First-principles data

Q: What does r²SCAN+rVV10 give for a short-circuited Mo(110)/HfO₂(001)/Mo(110) capacitor with a monoclinic (P21/c) film (8 cation planes thick, clamped to the polar phase's lattice, twofold axis a along the polar phase's long axis, bcc Mo strained to fit the film, abrupt single-domain model) (remark: not checked against measurements)?
A: The out-of-plane zero-field polarization of the structure in the film's middle (counted from cubic fluorite) is 0.0 μC/cm², the electric displacement field in the film's middle is 0.0 μC/cm² and the out-of-plane strain in the film's middle (relative to the bulk at the same in-plane lattice) is 0.4 %.

Q: What does r²SCAN+rVV10 give for the Pt(111)/w-Al₀.₆₇Sc₀.₃₃N(0001)/Pt(111) capacitor in short circuit (6 cation monolayers, chemically ordered with zigzag rows of the minor cation, single-domain state, abrupt contacts to fcc Pt strained onto the film) (remark: not checked against measurements; the film is so thin that its interfaces distort its middle)?
A: The out-of-plane zero-field polarization of the structure in the film's middle (counted from the layered hexagonal structure) is 109.1 μC/cm², the electric displacement field in the film's middle is 110.0 μC/cm² and the out-of-plane strain in the film's middle (relative to the bulk at the same in-plane lattice) is 0.2 %.

Task: estimate the r²SCAN+rVV10 result for a shorted capacitor of polar (Pca21) Hf0.5Zr0.5O2 (001) between Pt(110) electrodes (8 cation planes thick, ordered alloy, fcc Pt strained to fit the film, abrupt single-domain model, polarization counted from cubic fluorite) (remark: not checked against measurements; the electrode is strained by up to 5.7%; an electrode reconstructed).
Answer: out-of-plane zero-field polarization of the structure in the film's middle (counted from cubic fluorite) 62.3 μC/cm², electric displacement field in the film's middle 63.6 μC/cm² and out-of-plane strain in the film's middle (relative to the bulk at the same in-plane lattice) -0.4 %

Q: What does r²SCAN+rVV10 give for a shorted capacitor of polar (Pca21) Hf0.5Zr0.5O2 (001) between W(110) electrodes (8 cation planes thick, ordered alloy, bcc W strained to fit the film, abrupt single-domain model, polarization counted from cubic fluorite, with Nb in place of all the outermost cations and 1/2 O added for each outermost cation at its top interface, polarized away from the top interface) (remark: not checked against measurements)?
A: The out-of-plane zero-field polarization of the structure in the film's middle (counted from cubic fluorite) is 57.8 μC/cm², the electric displacement field in the film's middle is 58.4 μC/cm², the out-of-plane strain in the film's middle (relative to the bulk at the same in-plane lattice) is -0.2 % and the mean out-of-plane polar cation-anion offset in the bulk is 0.29 Å.

Task: estimate the r²SCAN+rVV10 result for a hexagonal wurtzite GaN(0001) slab between the Hf-terminated (111) surfaces of two HfN electrodes shorted together (single-domain model, film thickness of 8 cation planes, HfN (rock salt) epitaxially strained to the film) (remark: not checked against measurements; an interface reacted; a band edge is near the Fermi level in r2SCAN+rVV10, so carriers may spill into the film).
Answer: out-of-plane zero-field polarization of the structure in the film's middle (counted from the layered hexagonal structure) 130.5 μC/cm² and electric displacement field in the film's middle 126.9 μC/cm²

Task: estimate the r²SCAN+rVV10 result for a shorted capacitor of wurtzite Ga0.67Sc0.33N (0001) between Pt(111) electrodes (8 cation planes thick, ordered alloy with zigzag chains of the rarer cation, fcc Pt strained to fit the film, abrupt single-domain model) (remark: not checked against measurements).
Answer: out-of-plane zero-field polarization of the structure in the film's middle (counted from the layered hexagonal structure) 115.7 μC/cm², electric displacement field in the film's middle 116.5 μC/cm², out-of-plane strain in the film's middle (relative to the bulk at the same in-plane lattice) 0.1 % and mean out-of-plane polar cation-anion offset in the bulk 0.58 Å

Q: What does r²SCAN+rVV10 give for (0001)-oriented wurtzite-type Al₀.₇₅Sc₀.₂₅N between Hf(0001) electrodes at zero bias (8-cation-layer film, minority cations ordered in zigzag chains, hcp-Hf electrodes strained to the film lattice, monodomain) (remark: not checked against measurements; an interface reacted)?
A: The out-of-plane zero-field polarization of the structure in the film's middle (counted from the layered hexagonal structure) is 120.2 μC/cm², the electric displacement field in the film's middle is 122.3 μC/cm² and the out-of-plane strain in the film's middle (relative to the bulk at the same in-plane lattice) is 0.3 %.

Task: estimate the r²SCAN+rVV10 result for a shorted capacitor of monoclinic (P21/c) HfO2 (001) between Ti-ended TiN(111) electrodes (8 cation planes thick, clamped to the polar phase's lattice, twofold axis a along the polar phase's long axis, rock-salt TiN strained to fit the film, abrupt single-domain model) (remark: not checked against measurements).
Answer: out-of-plane zero-field polarization of the structure in the film's middle (counted from cubic fluorite) 0.8 μC/cm², electric displacement field in the film's middle 0.8 μC/cm² and out-of-plane strain in the film's middle (relative to the bulk at the same in-plane lattice) 0.7 %